DFT results

With AM05, we obtain for Ag2FBr [#38] (pressurized to 12 GPa) a near-Fermi-level density of states (DOS, window half-width ≈ 0.2 eV) of 0.029 states/eV per atom.
Experiment gives Co2TlSe2 (I4/mmm) an ordered moment of 0.46 μB (for Co, incommensurate helical structure, moments in ab-plane, neutron diffraction). Calculations on Co2TlSe2 [I4/mmm] with DFT-PBEsol yield a near-Fermi-level density of states (DOS, window half-width ≈ 0.2 eV) of 0.760 states/eV per atom, a spin polarization around the Fermi energy of 18.57 %, a maximum local spin moment of 0.728 μB, a free-carrier plasma energy averaged over all directions of 3.614 eV, a bare in-plane plasma frequency ωp,ab of 4.105 eV and a ħω_p,c of 2.340 eV.